Simulation summary

Formula & Symmetry & Case & Method & Remark & Result \\
\hline
SnCaSrBaO & Pmmm, orthorhombic & SL with (m, n) = (3, 3) & r²SCAN & - & D_calc 4.782 g cm⁻³; nearest-neighbor distance averaged over all atoms 2.760 Å; a 5.165 Å; b-axis length 5.301 Å; c-axis length 15.21 Å; average distance d_avg from Sr to the 2 nearest atoms 2.632 Å \\
Cu₃PtMg₂ & R3̄m, rhombohedral & - & HSE06 & doubtful: it includes the strain energy of another functional's geometry & formation energy from the elements -0.4 eV per atom \\
Cu₂La₂Ba₂Se₃S₃ & Pm, monoclinic & SL with (m, n) = (1, 1) & HSE06 & - & formation energy from the elements -1.9 eV per atom \\
Al₃CuTiSc & P3m1, trigonal & SL with (m, n) = (1, 1) & PBEsol & - & D(E) averaged from about 0.4 eV below to about 0.4 eV above EF 0.555 states/eV per atom \\
Cu₂SrO₂ & I4₁/amd, tetragonal & - & RPA@r²SCAN & - & formation energy from the elements -1.6 eV per atom \\
Sr₄GeSi₃ & Pmm2, orthorhombic & - & PET-MAD-S 1.6 (machine-learned potential) & - & compression modulus 44 GPa \\
Ba4GeP & P4/mmm & - & PBEsol & - & D(E) averaged from about 0.4 eV below to about 0.4 eV above EF 0.642 states/eV per atom; Voigt–Reuss–Hill shear modulus 9.92 GPa; Hill-averaged Young's modulus 26.54 GPa; C11 41.09 GPa; C12 26.96 GPa; C13 13.50 GPa \\
Nb2Co & I4/mcm & - & optPBE-vdW & - & D(E) averaged from about 0.4 eV below to about 0.4 eV above EF 1.024 states/eV per atom \\
HfZrCoNi & Amm2 & - & r²SCAN & - & formation energy from the elements -0.4 eV per atom \\
TiHfS₄ & P6̄m2, hexagonal & SL with (m, n) = (1, 1) & rev-vdW-DF2 & - & D(E) averaged from about 0.4 eV below to about 0.4 eV above EF 0.421 states/eV per atom \\
Al₄In₂YGd & P4/mmm, tetragonal & SL with (m, n) = (1, 1) & PET-OMat-S (machine-learned potential) & - & average volume per atom 21 Å³/atom \\
In₂Ca₂S₅ & - & nanosheet, two monolayers in the same orientation, sulfur above indium & r²SCAN+rVV10 & - & binding energy per unit area between the two layers 0.264 J m⁻² \\
Ta2NiRh & P2/m & 4 + 4 superlattice & LDA & - & D(E) averaged from about 0.4 eV below to about 0.4 eV above EF 0.955 states/eV per atom \\
GaAl₂Mn & P6₃/mmc, hexagonal & - & PET-OMat-S (machine-learned potential) & - & C44 50.93 GPa; ω_max(Γ) of the simulation cell 334.4 1/cm; Hill-averaged Poisson ratio 0.319; polycrystalline longitudinal sound velocity 5.660 km s⁻¹; polycrystalline transverse sound velocity 2.917 km s⁻¹; Debye temperature from elastic constants 393.4 K \\
AgCuAuInBi2 & Pmm2 & 1 + 1 superlattice & r²SCAN-L & - & D(E) averaged from about 0.4 eV below to about 0.4 eV above EF 0.383 states/eV per atom \\
CoGe₂ & I4/mcm, tetragonal & - & r²SCAN & - & D(E) averaged from about 0.4 eV below to about 0.4 eV above EF 0.421 states/eV per atom \\
Pb₂Sb₂O₄ICl & Amm2, orthorhombic & - & HSE06 & - & formation energy from the elements -1.2 eV per atom \\
NdYGa4Sb2 & P4/mmm & 1 + 1 superlattice & MS1 & doubtful: the cells may be in different spin or electronic states, so their differences needn't come from the stated change & net magnetization 0.4 μB/atom \\
PbAt₂ & - & nanosheet, two monolayers stacked with a 180° twist, astatine above astatine & LDA & - & conduction band minimum below the vacuum level 4.2 eV \\
AgCuRu₂Mg₄ & P4/mmm, tetragonal & SL with (m, n) = (2, 2) & r²SCAN & - & D_calc 6.318 g cm⁻³; nearest-neighbor distance averaged over all atoms 2.718 Å; a 4.246 Å; c-axis length 13.72 Å; average distance d_avg from Cu to the 12 nearest atoms 2.800 Å; average distance d_avg from Ag to the 12 nearest atoms 2.841 Å \\
Hf3Nb3Sn2 & R-3 & 2 + 2 superlattice & HSE06 & - & average volume per atom 20 Å³/atom \\
Li3AgH4Se4 & P2 & - & rSCAN & - & electron effective mass m* 0.38 mₑ \\
Al₂PdNiMg₄ & P3̄m1, trigonal & SL with (m, n) = (2, 2) & r²SCAN & - & calculated bandgap energy 0.0 eV \\
ZrHfPb₂O₆ & Amm2, orthorhombic & SL with (m, n) = (2, 2) & vdW-DF-C09 & - & hole conductivity effective mass (directional harmonic mean) 0.583 mₑ \\